{"formula": "B-O bond breaking by aqueous HF etchant in a B(OH)2-OSi(OH)3 cluster model of BSG (borosilicate glass)", "case": "2 further explicit waters, etchant at 1 mol/L, an alternative to the lowest path found, associative path", "xc": "LC-ωPBE-D3(BJ)/SMD//B3LYP-D4", "remark": "this method missed its lab check", "ΔG‡(25 °C, largest rise from reactants or any earlier minimum) [kJ mol⁻¹]": 61.6}